Calculated properties

| formula | space group | method | threshold energy for direct absorption of 1 per micrometer [eV] | theoretical absorption edge offset above E$_{g}$ [eV] | threshold energy for direct absorption of 10 per micrometer [eV] | α$_{dir}$(589 nm) [per μm] | ideal solar conversion efficiency of a 0.5 micron thick PV cell without phonon-assisted absorption [%] |
|---|---|---|---|---|---|---|---|
| CaCuPtO$_{4}$ | #15 | r²SCAN shifted to the HSE06 gap | 3.20 | 0.16 | 3.32 | 0.00 | 2.7 |
| CeClF2 | Cmcm | r²SCAN+U shifted to the HSE06 gap | 4.78 | 0.05 | 7.51 | 0.00 | 0.0 |
| K$_{3}$Fe$_{2}$H$_{9}$ | #194 | r²SCAN shifted to the HSE06 gap | 2.96 | 0.04 | 3.14 | 0.00 | 3.7 |
| NaSr2CeF8 | No. 119 | r²SCAN+U shifted to the HSE06 gap | 6.39 | 1.62 | 10.28 | 0.00 | 0.0 |
| double perovskite La$_{2}$CoFeO$_{6}$ | #14 | r²SCAN+U shifted to the HSE06 gap | 3.54 | 0.61 | 3.80 | 0.00 | 1.0 |